First-principles data

ωB97M-V/SMD//B3LYP-D4 with no outer waters predicts that [WO2(C3H3O4)2(OH)]⁻ in aqueous solution (distorted octahedral, singlet, ligand bound by 3 carboxyl O, protonated at carboxyl O ×2; ligand, in any protonation state: malonate) has an intrinsic atomic orbital charge on W of 2.04 e, a mean intrinsic atomic orbital charge per malonate ligand of -0.58 e, an intrinsic atomic orbital charge on the hydroxide ligand of -0.43 e, a mean intrinsic atomic orbital charge per oxo ligand of -0.72 e and an intrinsic atomic orbital charge on the most positive H of 0.443 e.